crystal; system; functional; remark; transition level above valence band of amorphous InGaZnO4 (+2/+1) [eV]
C on O's site near the interface of amorphous SiO2 on amorphous InGaZnO4 (model 2); 1.7 Å from interface 1 on the amorphous SiO2 side; r²SCAN; "one site in one model; the same calculation in HSE06 missed its lab check"; 0.94